{"formula": "Hf4 S1 Se3 Te4", "sg": "Pm", "case": "neutral vacant hafnium site (site 2 of 4), 24-atom cell, from the pure elements", "xc": "rVV10", "remark": "doubtful: the cell, or its vacuum, may be too small for this result", "formation energy E_f [eV]": 4.32}
{"formula": "F6 Ge1 Hg1", "sg": "R-3", "case": "neutral lithium interstitial, 32-atom cell, from the pure elements", "xc": "DFT (r2SCAN)", "remark": "doubtful", "formation energy E_f [eV]": -2.89}
{"formula": "C3 In2 N3 Zr8", "sg": "P-3m1", "case": "neutral vacant indium site, 48-atom cell, from the pure elements", "xc": "MS-PBEl", "remark": "doubtful: it includes the strain energy of another functional's geometry", "formation energy E_f [eV]": 2.96}
{"formula": "Ca3 Ga3 Si1", "sg": "P-1", "case": "neutral vacant gallium site (next to 2 Ga), 28-atom cell, from the pure elements", "xc": "DFT (PBEsol)", "formation energy E_f [eV]": 1.41}
{"formula": "Ga2 In2 P1 Sb3", "sg": "P3m1", "case": "neutral phosphorus on the indium site (next to 4 Sb), 32-atom cell, from the pure elements", "xc": "OFR2", "remark": "doubtful: it includes the strain energy of another functional's geometry", "formation energy E_f [eV]": 1.54}
{"formula": "Al1 As2 Ga3 Sb2", "sg": "P1", "case": "neutral vacant gallium site (site 1 of 3), 32-atom cell, from the pure elements", "xc": "DFT (r2SCAN)", "formation energy E_f [eV]": 3.08}
{"formula": "BaSr4Ca4", "sg": "I4/mmm", "case": "neutral N interstitial, 27-atom cell, from the pure elements", "xc": "MS-B86bl", "remark": "doubtful: it includes the strain energy of another functional's geometry", "formation energy E_f [eV]": -1.36}
{"formula": "Ag6 Ga8 In1", "sg": "R-3", "case": "neutral gallium on the silver site, 30-atom cell, from the pure elements", "xc": "DFT (PBEsol)", "remark": "doubtful", "formation energy E_f [eV]": 0.22}
{"formula": "Mg2RhGa", "sg": "P63/mmc", "case": "neutral Ga-on-Rh antisite, 32-atom cell, from the pure elements", "xc": "MS-B86bl", "remark": "doubtful: it includes the strain energy of another functional's geometry", "formation energy E_f [eV]": 0.67}
{"formula": "Cu3 Ga4 Pd1 Y2", "sg": "P-4m2", "case": "neutral vacant gallium site (site 3 of 3), 30-atom cell, from the pure elements", "xc": "DFT (PBEsol)", "formation energy E_f [eV]": 1.74}
{"formula": "C7 Hf3 Nb3 Ti1", "sg": "Cm", "case": "neutral niobium on the hafnium site (site 3 of 3), 42-atom cell, from the pure elements", "xc": "SevenNet-l3i5 (machine-learned potential)", "formation energy E_f [eV]": 0.83}
{"formula": "Ga1 I4 In2 Na1", "sg": "P2/m", "case": "neutral vacant gallium site, 32-atom cell, from the pure elements", "xc": "vdW-DF-C09", "remark": "doubtful: it includes the strain energy of another functional's geometry", "formation energy E_f [eV]": 0.91}
{"formula": "Rb2 Se5", "sg": "C2/m", "case": "neutral vacant rubidium site, 28-atom cell, Se-rich", "xc": "DFT (r2SCAN)", "formation energy E_f [eV]": 0.65}
{"formula": "ScPdGa5", "sg": "P4/mmm", "case": "neutral Sc-on-Pd antisite, 28-atom cell, from the pure elements", "xc": "hybrid DFT (HSE06)", "remark": "doubtful: it includes the strain energy of another functional's geometry", "formation energy E_f [eV]": 2.53}
{"formula": "As2 In5 N1 P2", "sg": "Cm", "case": "neutral arsenic on the phosphorus site (site 2 of 2), 30-atom cell, from the pure elements", "xc": "DFT (r2SCAN)", "formation energy E_f [eV]": 0.01}
{"formula": "In2 Ir5 Sn5", "sg": "I4mm", "case": "neutral vacant tin site (site 1 of 2), 36-atom cell, from the pure elements", "xc": "MS-B86bl", "remark": "doubtful: it includes the strain energy of another functional's geometry", "formation energy E_f [eV]": 3.35}
{"formula": "Ag1 Hf1 Zn1", "sg": "I4mm", "case": "neutral hydrogen interstitial, 27-atom cell, from the pure elements", "xc": "DFT (r2SCAN)", "remark": "doubtful: it includes the strain energy of another functional's geometry", "formation energy E_f [eV]": -0.24}
{"formula": "Sc1 Se2 Y1", "sg": "R3m", "case": "neutral hydrogen interstitial, 28-atom cell, from the pure elements", "xc": "DFT (r2SCAN)", "formation energy E_f [eV]": -0.72}
{"formula": "Mo3 S2 Te6 Ti1", "sg": "P3m1", "case": "neutral vacant sulfur site (site 1 of 2), 36-atom cell, from the pure elements", "xc": "PET-OMAD-S (machine-learned potential)", "remark": "doubtful: it includes the strain energy of another functional's geometry", "formation energy E_f [eV]": 2.72}
{"formula": "tantalum diarsenide (TaAs2)", "sg": "C2/m", "case": "neutral phosphorus interstitial, 36-atom cell, As-rich", "xc": "MACE-MPA-0 (machine-learned potential)", "formation energy E_f [eV]": 2.80}
{"formula": "Ge2 Si5 Sn5", "sg": "P3m1", "case": "neutral silicon on the germanium site (site 2 of 2), 36-atom cell, from the pure elements", "xc": "DFT (PBEsol)", "formation energy E_f [eV]": 0.12}
{"formula": "Hf3 Se4 Te2", "sg": "P3m1", "case": "neutral vacant tellurium site (site 2 of 2), 36-atom cell, from the pure elements", "xc": "r2SCAN+D3(BJ)", "formation energy E_f [eV]": 3.42}
{"formula": "Ga1 Pt6 Ti1", "sg": "P4/mmm", "case": "neutral vacant platinum site (next to 8 Pt and 4 Ti), 32-atom cell, from the pure elements", "xc": "r2SCAN+SOC", "remark": "doubtful", "formation energy E_f [eV]": 1.81}
{"formula": "Fe1 Pt3", "sg": "P6_3/mmc", "case": "neutral vacant iron site, 24-atom cell, Pt-rich", "xc": "r2SCAN+rVV10", "remark": "doubtful: it includes the strain energy of another functional's geometry", "formation energy E_f [eV]": 1.14}
{"formula": "As1 Co1 Hf1", "sg": "Pnma", "case": "neutral hydrogen interstitial, 24-atom cell, from the pure elements", "xc": "DFT (PBEsol)", "formation energy E_f [eV]": 0.37}
{"formula": "Mo8Ru", "sg": "I4/mmm", "case": "neutral Mo vacancy (next to 6 Mo and 2 Ru), 27-atom cell, Ru-rich", "xc": "hybrid DFT (HSE06)", "remark": "doubtful: it includes the strain energy of another functional's geometry", "formation energy E_f [eV]": 2.44}
{"formula": "1T-palladium diselenide", "sg": "P-3m1", "case": "neutral vacant palladium site, 27-atom cell, Se-rich", "xc": "rVV10", "formation energy E_f [eV]": 1.39}
{"formula": "Zr3TiN4", "sg": "Cmmm", "case": "neutral N interstitial, 32-atom cell, from the pure elements", "xc": "DFT (r2SCAN)", "formation energy E_f [eV]": 2.58}
{"formula": "CaGa2SiN4", "sg": "I-42m", "case": "neutral Si vacancy, 32-atom cell, from the pure elements", "xc": "hybrid DFT (HSE06)", "formation energy E_f [eV]": 11.36}
{"formula": "Cs1 Fe2 S3", "sg": "C2/m", "case": "neutral vacant cesium site, 24-atom cell, from the pure elements", "xc": "PET-OMat-S+D3(BJ) (machine-learned potential)", "formation energy E_f [eV]": 2.84}
{"formula": "C5 Hf1 Nb3 W1", "sg": "R3m", "case": "neutral vacant carbon site (site 4 of 5), 40-atom cell, from the pure elements", "xc": "SevenNet-l3i5 (machine-learned potential)", "formation energy E_f [eV]": -0.43}
{"formula": "Br1 H1 I1 Y1", "case": "neutral vacant yttrium site in a sheet, 36-atom cell, from the pure elements", "xc": "MACE-MPA-0 (machine-learned potential)", "formation energy E_f [eV]": 5.85}